compound  symmetry  case  method  remark  result
C  #227  Vac$_{C}$–Vac$_{C}$ pair, charge +1, spin 1/2, about Cs symmetry, nucleus: C with 3 C at 1.49 to 1.50 Å, 3.07 Å from the atom with the most spin, mean of 2 alike  PBEsol on HSE06 geometries  may be spin-contaminated  carbon-13 contact hyperfine coupling 81.3 MHz; b(¹³C) (where A∥ = a + 2b) 22.7 MHz; N↑ − N↓ in the atom's Voronoi cell 0.216 electrons
4H-SiC  -  Vac$_{C}$–F$_{C}$ pair, 4H polytype, charge +2, spin 1/2, on the quasi-cubic site of C and the quasi-cubic site of C, about C1 symmetry, nucleus: C with 4 Si at 1.87 to 2.04 Å, 3.4 Å from the atom with the most spin, mean of 2 alike  r²SCAN on HSE06 geometries  in a test radical the isotropic part was over 25% off the all-electron value  carbon-13 contact hyperfine coupling 39.5 MHz; b(¹³C) (where A∥ = a + 2b) 4.29 MHz